La6Sn3O2(101) slab [I4/mmm, tetragonal], film thickness 14.3 Å
functional: BEEF-vdW
near-Fermi-level density of states (DOS, window half-width ≈ 0.2 eV): 0.846 states/eV per atom

MnAl3 [Fmmm, orthorhombic]
functional: SevenNet-0 (machine-learned potential)
elastic tensor component C11: 87.79 GPa
elastic tensor component C12: 98.34 GPa
elastic tensor component C13: 55.44 GPa
elastic tensor component C33: 125.4 GPa
elastic tensor component C44: 37.15 GPa

ZrV2 [P63/mmc, hexagonal]
functional: SOGGA
near-Fermi-level density of states (DOS, window half-width ≈ 0.4 eV): 1.687 states/eV per atom

Ba2MgAsSb(100) slab [Cmc21, orthorhombic], film thickness 9.5 Å
functional: PET-MAD-S 1.6 (machine-learned potential)
specific surface energy: 0.74 J m-2

Sc5ZrRh6 [Cmmm, orthorhombic]
functional: r²SCAN+rVV10
atomic volume: 16.6 Å3/atom

TaMoSe4 [Pm, monoclinic]
functional: r²SCAN+D3(BJ)
ΔHf: -0.83 eV/atom

Au3Ag [I4/mmm, tetragonal]
functional: WC
near-Fermi-level density of states (DOS, window half-width ≈ 0.2 eV): 0.279 states/eV per atom
average vF: 12.07 10⁵ m/s

LaTlSeTe(11-20) slab [R3m, rhombohedral], film thickness 4.5 Å
functional: HSE12s+SOC
electron affinity (EA): 2.71 eV